According to PET-OMat-S (machine-learned potential), Pd2In (space group C2/m) has a cell volume per atom of 17.0 Å3/atom.